## V_O near the a-ZrO2/a-SiO2 interface, distance to interface 1 = 2.7 Å, in a-ZrO2, Zr coordination number 3
HSE06 results
remark: one site in one model; this method missed its lab check
isotropic Zr-91 hyperfine coupling of the atom with the most spin (charge state +1): 72.5 MHz